Within PET-OMAD-S (machine-learned potential), SrCaV2O7 in C2 is found to have a shear modulus (Hill average) of 25.50 GPa, a Young's modulus (Hill average) of 68.01 GPa, a Poisson's ratio (Hill average) of 0.334, a longitudinal speed of sound in a polycrystal of 5.506 km/s, a transverse speed of sound in a polycrystal of 2.752 km/s and an elastic Debye temperature of 370.1 K. cubic Cs2TaBr6 in Fm-3m, #225 was studied in PET-MAD-S 1.6 (machine-learned potential), where its shear modulus (Hill average) equals 7.36 GPa, its Young's modulus (Hill average) equals 18.21 GPa, its elastic constant C11 equals 18.54 GPa, its elastic constant C12 equals 7.99 GPa, its elastic constant C44 equals 9.21 GPa and its Poisson's ratio (Hill average) equals 0.236. monoclinic WMoCr2C2 in Pm, #6 was studied in SevenNet-l3i5 (machine-learned potential), where its shear modulus (Hill average) equals 68.49 GPa, its Young's modulus (Hill average) equals 190.1 GPa, its Poisson's ratio (Hill average) equals 0.388, its longitudinal speed of sound in a polycrystal equals 6.133 km/s, its transverse speed of sound in a polycrystal equals 2.625 km/s and its elastic Debye temperature equals 393.0 K. monoclinic CaSnBr4 in C2/m, #12 was studied in vdW-DF-cx, where its shear modulus (Hill average) equals 8.05 GPa, its Young's modulus (Hill average) equals 20.36 GPa and its Poisson's ratio (Hill average) equals 0.264. Within PET-OMat-S (machine-learned potential), Sc6CoNi in Pmmm is found to have a shear modulus (Hill average) of 28.43 GPa, a Young's modulus (Hill average) of 74.36 GPa, a Poisson's ratio (Hill average) of 0.308, a longitudinal speed of sound in a polycrystal of 5.089 km/s, a transverse speed of sound in a polycrystal of 2.681 km/s and an elastic Debye temperature of 327.0 K. GeSc2S4 in Cmme was studied in PET-OMAD-S (machine-learned potential), where its shear modulus (Hill average) equals 45.10 GPa, its Young's modulus (Hill average) equals 111.5 GPa, its highest zone-centre vibration of the computed cell equals 335.5 cm⁻¹, its Poisson's ratio (Hill average) equals 0.236, its longitudinal speed of sound in a polycrystal equals 6.133 km/s and its transverse speed of sound in a polycrystal equals 3.604 km/s. monoclinic MnFe3 in P2/m, #10 was studied in MEAM (force field), where its shear modulus (Hill average) equals 80.10 GPa, its Young's modulus (Hill average) equals 205.9 GPa, its Poisson's ratio (Hill average) equals 0.285, its longitudinal speed of sound in a polycrystal equals 5.853 km/s, its transverse speed of sound in a polycrystal equals 3.207 km/s and its elastic Debye temperature equals 466.8 K. tetragonal La2RhPt3Ge4 in P-4m2, #115 was studied in PET-OMAD-S (machine-learned potential), where its shear modulus (Hill average) equals 33.93 GPa, its Young's modulus (Hill average) equals 93.85 GPa, its elastic constant C11 equals 170.3 GPa, its elastic constant C12 equals 100.7 GPa, its elastic constant C13 equals 121.3 GPa and its elastic constant C33 equals 183.0 GPa. tetragonal ordered ScTe0.5S0.5 in P4/mmm, #123 (using the Sc2TeSe cell parameters) was studied in PET-OMAD-S (machine-learned potential), where its shear modulus (Hill average) equals 37.75 GPa, its Young's modulus (Hill average) equals 95.70 GPa, its elastic constant C11 equals 116.8 GPa, its elastic constant C12 equals 69.52 GPa, its elastic constant C13 equals 18.92 GPa and its elastic constant C33 equals 169.7 GPa. Within MACE-MPA-0 (machine-learned potential), monoclinic BaAl4S7 in C2/c, #15 is found to have a shear modulus (Hill average) of 18.47 GPa, a Young's modulus (Hill average) of 47.73 GPa, a Poisson's ratio (Hill average) of 0.292, a longitudinal speed of sound in a polycrystal of 4.969 km/s, a transverse speed of sound in a polycrystal of 2.694 km/s and an elastic Debye temperature of 303.9 K. cubic Sr3PbO4 in Pm-3m, #221 (using the Sr3CaO4 cell parameters) was studied in PBEsol, where its shear modulus (Hill average) equals 59.69 GPa, its Young's modulus (Hill average) equals 153.6 GPa, its elastic constant C11 equals 236.8 GPa, its elastic constant C12 equals 61.46 GPa and its elastic constant C44 equals 45.95 GPa. Within optB88-vdW, CoCl2 in P-3m1 is found to have a shear modulus (Hill average) of 12.14 GPa, a Young's modulus (Hill average) of 31.85 GPa, a largest spin moment on one atom of 2.507 μB, an energy relative to the R-3m structure of -2.49 meV/atom and a Poisson's ratio (Hill average) of 0.312. Experiment gives CoCl2 (rhombohedral, R-3m) an ordered moment of 3.1 μB (for Co, neutron diffraction).